Calculated properties

Calculations on Sc3Zn2Ga [P4/mmm] with SevenNet-l3i5 (machine-learned potential) yield a bulk modulus B of 72 GPa.
Calculations on ordered La2Hf0.5Zr0.5RuAs2O2 [I-42m] with PBEsol yield a cell volume per atom of 18.8 Å^3/atom.
Calculations on the NaAlSe2 (001) surface [C2/m] (d_slab = 11.3 Å) with HISS yield a computed E_g (direct) of 4.095 eV.
With PBEsol, we obtain for Co4Pt6Ni2Cu3Au [P1] a density of states within about 0.4 eV of the Fermi energy of 0.915 states/eV per atom, a spin polarization ratio near the Fermi energy of -51.58 %, a maximum atom-resolved spin moment of 1.907 μ_B and an excess enthalpy over a mechanical mixture of C2/m Co2Pt3NiCu2 and C2/m Co2Pt3NiAu2 of 1.031 meV/atom.
With r2SCAN, we obtain for ordered Ba0.5Sr0.5RuO3 [Imm2] a density of 6.890 g cm⁻³, an average nearest-neighbour interatomic distance of 2.118 Å, a length of lattice vector a of 5.619 Å, a lattice parameter b of 7.933 Å, a c of 5.656 Å and a mean separation ⟨d⟩ between strontium and its 5 closest neighbors of 2.625 Å.
Calculations on O(N) (site 2 of 3) in ordered In0.4Ga0.6N [I-4m2] (1 in every 25 substituted) with MACE-MPA-0 (machine-learned potential) yield a substitution energy E_sub of -2.61 eV.
With r2SCAN, we obtain for the Au2AgZn (11-20) surface [R-3m] (d_slab = 13.1 Å) a density of states within about 0.2 eV of the Fermi energy of 0.280 states/eV per atom.
With r2SCAN, we obtain for TaIr8Al27 [C2/m] (dopant pair: middle) a d_min(Ta–Ta) of 6.293 Å.
With r2SCAN, we obtain for VNiPtSi3 [I212121] an E_form of -0.40 eV/atom.
With r2SCAN, we obtain for CsLiMgS2 [C2/m] a length of lattice vector a of 13.38 Å, a lattice parameter b of 4.138 Å and a c of 10.43 Å.
With HSE06, we obtain for S(N) (next to 1 Nb, 1 Ta and 4 Ti) in ordered TiTa0.5Nb0.5N2 [I4/mmm] (1 in every 20 substituted) (remark: doubtful) a substitution energy E_sub of 2.17 eV.
Calculations on Ni4Au3 [I4/mmm] with r²SCAN+rVV10 (remark: doubtful: it includes the strain energy of another functional's geometry) yield an E_form of 0.10 eV/atom.
With rSCAN, we obtain for La2Pd5Pt3Al6 [Pm] (remark: doubtful: it includes the strain energy of another functional's geometry) an E_form of -0.97 eV/atom.
Calculations on MnZn [P4/mmm] with r2SCAN yield a density of states within about 0.4 eV of the Fermi energy of 0.503 states/eV per atom, a spin polarization ratio near the Fermi energy of -36.30 % and a maximum atom-resolved spin moment of 3.876 μ_B. Measurements on Mn0.50Zn0.50 (alloy, β1, CsCl type, Pm-3m) find an ordered moment of 3.4 μB (for Mn, canted, total Mn moment, neutron diffraction).
With HSE06, we obtain for ordered Al0.4Ga0.6P [Imm2] a computed E_gap of 2.25 eV.
Calculations on PtAu5Cu6 [Immm] with PBEsol yield a cell volume per atom of 14.0 Å^3/atom.